Computed values

r2SCAN run on W6NbZr (P4/mmm, tetragonal) finished: interband contribution to ε_2 at 3 eV = 20, interband contribution to ε_2 at 5 eV = 20